[r2SCAN meta-GGA] ferroelectric orthorhombic hafnia, defect pair of interstitial O and interstitial O, charge -4, at a 3-fold site of O, C1 symmetry, local vibrational mode: the only one found about its light atoms (remark: its lab check passed, but had no case like this; may lie within the host's longitudinal optical band): change in harmonic vibrational wavenumber when oxygen-18 replaces both oxygen-16 atoms of the defect = -7.1 cm-1